Calculated properties

Dy-doped, O-deficient tetragonal HfO2 (P42/nmc) with Dy on 18.8% of cation sites and compensating vacancies on 4.69% of O sites, stress-free, one quasi-random Hf26Dy6O61 cell by r2SCAN+rVV10 (remark: the tetragonal cell is distorted, and is tetragonal only on average; nearer to cubic than to tetragonal) => mean Bader charge of Dy 2.22 e, mean Bader charge of Hf 2.73 e, mean Bader charge of O -1.38 e